First-principles data

At the PBE0-1/3 level, orthorhombic CaScInO4 (space group Cmc21, #36) shows a formation energy referenced to the Cmcm phases of CaSc2O4 and CaIn2O4 of 13.11 meV per atom.